First-principles data

formula	method	remark	net spin magnetic moment (q = +1) [μB]	net spin magnetic moment (q = 0) [μB]	net spin magnetic moment (q = -1) [μB]
neighbouring Fe_W + O_Se defect pair in a free-standing 2H-WSe2 monolayer	hybrid DFT (HSE06)	may be a broken-symmetry spin state; such sites, shapes and spins missed their lab check	1	2	3